Simulation summary

According to DFT-PBEsol, YSc2Al2N5 (R3m) has a density of 4.725 g/cm³, a mean distance to the nearest neighbour of 2.171 Å, a lattice constant a of 3.121 Å, a lattice constant c of 37.85 Å and a mean distance from the Al site to its 6 nearest neighbours of 2.122 Å.
According to DFT-HSE06, Sr2ZnH6 (I4/mmm) has a computed smallest direct gap of 3.634 eV.